When a surface Cu atom (bonded to 9 Cu, and to I of the adsorbate; level with the adsorbate-free surface's top heavy atom; one of 3 alike) beside intact adsorbed CF3I on Cu(111) (clean surface) (adsorbed at an areal density of 1.14/nm²) is calculated with PBEsol ΔSCF on r2SCAN+rVV10 geometries (remark: its lab check passed, but had no case like this), the Cu 2p3/2 core-level binding energy relative to E_F (calibrated against one experimental peak) is 932.74 eV and the XPS chemical shift of Cu 2p3/2 from the substrate component is -0.08 eV. We ran HSE06 ΔSCF on r2SCAN+rVV10 geometries on a surface Cu atom (bonded to 2 H and O, and to C of the adsorbate; 0.6 Å below the adsorbate-free surface's top heavy atom) beside reacted AlMe2(OiPr) (split into C4H10AlO (on Cu and O) and CH3 (on O)) on pristine Cu₂O(111) (adsorbed at an areal density of 0.81/nm²) (remark: its lab check passed, but had no case like this; another termination may be more stable; the surface is metastable, as it has a lower form; includes a rearrangement of the slab; its calibration, in a metal, may not carry over; other products may be lower; less sure for a transition metal in a compound) and found that its Cu 2p3/2 BE (vs. E_vac of the adsorbate-free surface, one-point calibration to experiment) is 938.22 eV.